GGA-PBEsol predicts that Y2Pt3NiGe4 (C222) has a density of states within about 0.4 eV of the Fermi level of 0.552 states/eV per atom.
GGA-PBEsol gives V_Al (q = 0) in AlIrMo4Nb2 (Pm) (32-atom simulation cell, with respect to the elemental phases) a defect formation energy of 3.79 eV.
GGA-PBEsol gives As_Se (site 3 of 3) in a sheet of In4SSe3 (sublattice concentration 1/12) a calculated widest gap near the Fermi level of 1.053 eV and a calculated gap between filled and empty levels of 0.198 eV.
HSE06 hybrid DFT predicts that the (11-20) surface of TiSi2C3 (P3m1) (6.3 Å film) has a calculated band gap of 1.50 eV.
r2SCAN+SOC gives the (001) surface of BaCuSi (P213) (13.1 Å film) a work function of 2.86 eV.
DFT-LDA predicts that Mg substituting for Ta (site 1 of 2) in 4Hb-TaS2 (P63/mmc) (1 in 12) (remark: doubtful: it includes the strain energy of another functional's geometry) has a substitution energy of 1.23 eV.
HSE03 gives a (10-10)-oriented F6NiSn2 surface (P-3) (film thickness 20.3 Å) a largest spin moment on one atom of 1.800 μB.
r2SCAN-L predicts that In_Ge (3-fold site) in Ge3Hf2N8Si (Cm) (sublattice concentration 1/6) (remark: doubtful: it includes the strain energy of another functional's geometry) has a substitution energy of 1.11 eV.
vdW-DF-C09 gives V_Ti (q = 0) (site 2 of 2) in CNbTi (R3m) (24-atom simulation cell, with respect to the elemental phases) (remark: doubtful: it includes the strain energy of another functional's geometry) a defect formation energy of 4.93 eV.
r2SCAN meta-GGA gives a (010)-oriented AsBaBiCaCd surface (Cmc21) (film thickness 9.3 Å) a surface energy of 0.51 J/m².
MACE-MPA-0 (machine-learned potential) predicts that CoCu3In6 (P3m1) has a volume of 19.4 Å³ per atom.
HSE06+D3(BJ) gives a neutral Cu interstitial in Cu2Te (C2/m) (24-atom cell, Cu-rich) (remark: doubtful: it includes the strain energy of another functional's geometry) a defect formation energy of 0.19 eV.
r2SCAN meta-GGA predicts that a two-dimensional crystal of HgI2 (mercuric iodide) has a lattice constant a of 8.939 Å and a height between the outermost atoms of 6.615 Å.
DFT-LDA predicts that CaMg5Se6 (C2/m) has a calculated smallest direct gap of 2.335 eV.
r2SCAN meta-GGA gives C_N (site 3 of 7) in Al3GaIn3N7 (R3m) (sublattice concentration 1/21) a lattice constant a of 3.284 Å, a lattice constant c of 57.30 Å, a mean distance from the doped site to its 4 nearest neighbours of 2.041 Å and a change in volume per atom of 0.356 %.
HSE12s predicts that Ni3Sn-type InNi3 has a net moment of 0.63 μB per atom.